Computed values

* BaLa2O4 (Fd-3m, cubic), 600 K: r2SCAN median mean free path of heat-carrying phonons 45 nm, median vg of heat-carrying phonons 2.2 km s⁻¹, median phonon lifetime (heat-carrying modes) 15 ps